Task: estimate the LDA result for LiTaMoO6 [P31c, No. 159].
Answer: enthalpy of formation -2.6 eV per atom

Q: What does r²SCAN give for Mo4SiP [P4/mcc, No. 124]?
A: The enthalpy of formation is -0.3 eV per atom.

Q: What does GGA-PBEsol give for LiCoTaSe4 [R3m, No. 160]?
A: The calculated density is 7.40 g/cm³ and the D(E_F) is 0.55 per eV per atom.

Q: What does HSE06 give for AcBiO2Te [I4mm]?
A: The calculated bandgap is 1.3 eV.

Q: What does r2SCAN+rVV10 give for ZnNiTe [F-43m, No. 216]?
A: The calculated density is 8.03 g/cm³, the ΔE vs. competing phases is 156 meV atom⁻¹, the cohesive energy of the solid is 3.23 eV per atom and the D(E_F) is 0.26 per eV per atom.

Task: estimate the r2SCAN+rVV10 result for InSiH2Cl [P2_1/m, No. 11].
Answer: volume per atom 21 A^3/atom

Task: estimate the r2SCAN+D4 result for TaI2Cl2 [Immm].
Answer: net spin moment 0.0 Bohr magnetons per atom

Q: What does r²SCAN give for Ba(H2O2)2(O2) [C2/c]?
A: The calculated density is 3.78 g/cm³, the ΔE vs. competing phases is 237 meV atom⁻¹ and the cohesive energy of the solid is 3.53 eV per atom.
When Ba(H2O2)2(O2) (γ) is measured, the density is 3.651 g/cm³ (X-ray).

Task: estimate the r²SCAN result for K2Cd3Tl [R-3m, No. 166].
Answer: net spin moment 0.0 Bohr magnetons per atom

Q: What does r²SCAN give for HfOsSi [F-43m, No. 216]?
A: The calculated density is 11.91 g/cm³, the ΔE vs. competing phases is 596 meV atom⁻¹, the cohesive energy of the solid is 6.69 eV per atom and the D(E_F) is 1.09 per eV per atom.

Task: estimate the r2SCAN+rVV10 result for CuGeSiP3 [Cc, No. 9].
Answer: net spin moment 0.0 Bohr magnetons per atom

Q: What does HSE06+D3 give for In3AsSe2S [Cm]?
A: The enthalpy of formation is -0.5 eV per atom.

Q: What does r2SCAN with independent particles and HSE06's gap give for Ti2O3(TeO3) [P31m, No. 157]?
A: The high-frequency dielectric constant ε_∞ in the independent-particle approximation is 5.04, the Abbe value is 19.1, the spread in the absorption edge across light polarizations is 0.33 eV, the theoretical maximum solar cell efficiency for a film 500 nm thick is 1.1 % and the optical absorption coefficient α at 589 nm is 0.00 per μm.

Task: estimate the r²SCAN result for Th3ScPb3Bi [Pm-3m, No. 221].
Answer: enthalpy of formation -0.5 eV per atom

Q: What does r²SCAN give for YbBe2Si2 [I4/mmm, No. 139]?
A: The volume per atom is 14 A^3/atom.

Task: estimate the r2SCAN+rVV10 result for stannite Cu2CdSiTe4.
Answer: net spin moment 0.0 Bohr magnetons per atom

Task: estimate the r2SCAN+rVV10 result for KCuAl2SeS3 [Ama2, No. 40].
Answer: enthalpy of formation -1.1 eV per atom

Q: What does r2SCAN+rVV10 give for lead monotelluride (PbTe) [P6_3/mmc, No. 194]?
A: The enthalpy of formation is -0.5 eV per atom.
Measurements on PbTe (B1, Fm-3m) find a formation enthalpy of -0.379 eV/atom (298 K).

Q: What does r²SCAN give for SmHfN2 [R-3m, No. 166] (remark: 4f levels left out)?
A: The calculated bandgap is 0.0 eV.

Task: estimate the r2SCAN+D4 result for HfAsI [Pmmn, No. 59].
Answer: average electron effective mass 0.88 m₀

Q: What does r²SCAN give for HfTi3CN3 [Pm-3m, No. 221]?
A: The solar absorptance of a flat surface is 36 %, the plasmonic figure of merit −ε′/ε″ at 633 nm is 0.84, the optical reflectivity at a wavelength of 633 nm is 55 %, the difference in %R between polarizations (λ = 633 nm) is 0 points and the E_p,mid/E_p,max of the three principal plasma energies is 1.

Task: estimate the the Bethe-Salpeter equation (on r2SCAN's bands) result for SnBO2F [C2].
Answer: BSE binding energy of the lowest singlet exciton 0.924 eV, energy of the first bright exciton relative to the lowest singlet exciton 361 meV, total oscillator strength of the first bright excitonic transition 0.68 per nm³, f_osc (first bright exciton, optimal polarization) 2.0 per nm³ and exciton singlet–triplet splitting 587.2 meV

Q: What does r2SCAN, of the electrons alone, at long wavelengths give for Cs2K8U5O20 [I4/m, No. 87]?
A: The birefringence Δn is 0.227 and the refractive index is 1.910.

Q: What does HSE06 give for Li11Ta3O9F4 [Cm, No. 8]?
A: The calculated direct band gap is 2.82 eV.

Task: estimate the r2SCAN+rVV10 result for KBaP [P63/mmc].
Answer: volume per atom 31 A^3/atom

Q: What does r2SCAN+rVV10 give for Li2GaAlO4 [Pc]?
A: The volume per atom is 10 A^3/atom.

Task: estimate the r2SCAN+rVV10 result for K2ReP2 [Ibam] (remark: the magnetic order is undecided).
Answer: max. atomic moment 0.17 Bohr magnetons, magnetic polarization J 0.03 T, Fermi-level spin polarization magnitude 73 % and E(lowest non-FM order) − E(FM) 10 meV per magnetic atom

Q: What does HSE06 give for Cs3BSb2 [P21/c]?
A: The calculated bandgap is 2.0 eV.

Q: What does r²SCAN give for Li3SrAlTe4 [Pnma, No. 62]?
A: The net spin moment is 0.0 Bohr magnetons per atom.

Task: estimate the r²SCAN result for lithium digermanate (Li2Ge2O5) [C2/m, No. 12].
Answer: calculated density 4.66 g/cm³ and cohesive energy of the solid 4.75 eV per atom

Q: What does HSE06 give for dizinc titanate (Zn2TiO4) [Imma, No. 74]?
A: The net spin moment is 0.0 Bohr magnetons per atom.

Task: estimate the r2SCAN+rVV10 result for BaH2S2 [Cmc2_1, No. 36].
Answer: volume per atom 22 A^3/atom